Calculated properties

cubic In2Ba6ON [Fm-3m, No. 225] by SCAN => formation energy -1.02 eV atom⁻¹
hexagonal BiAgMg [P6_3mc, No. 186] by mBEEF => formation energy -0.15 eV atom⁻¹
tetragonal Li4Cs4Te3Se [I4mm, No. 107] by optB88-vdW (remark: doubtful: it includes the strain energy of another functional's geometry) => formation energy -1.21 eV atom⁻¹
monoclinic Al2Ca6N [C2/m, No. 12] by HSE06 (remark: doubtful: it includes the strain energy of another functional's geometry) => formation energy -0.33 eV atom⁻¹
orthorhombic Ga4Au5AgCa2 [Immm, No. 71] by PET-MAD-S 1.6 (machine-learned potential) => formation energy -0.46 eV atom⁻¹
tetragonal HfTaSi2P2 [P4mm, No. 99] by PET-OMAD-S (machine-learned potential) => formation energy -0.81 eV atom⁻¹
orthorhombic AlAuS2 [Ibam, No. 72] by r2SCAN+D3(BJ) => formation energy -0.86 eV atom⁻¹
rhombohedral Hg3Cd2STe4 [R3m, No. 160] by LDA (remark: doubtful: it includes the strain energy of another functional's geometry) => formation energy -0.22 eV atom⁻¹
trigonal Al3InP3As [P3m1, No. 156] by PBEsol => formation energy -0.43 eV atom⁻¹
V3Ge2Sn [P3m1] by mBEEF (remark: doubtful: it includes the strain energy of another functional's geometry) => formation energy 0.33 eV atom⁻¹
tetragonal Pd5IrAs [P4/mmm, No. 123] by HSE06 (remark: doubtful: it includes the strain energy of another functional's geometry) => formation energy -0.17 eV atom⁻¹
trigonal Zr2HfS3Se3 [P3m1, No. 156] by rVV10 => formation energy -1.50 eV atom⁻¹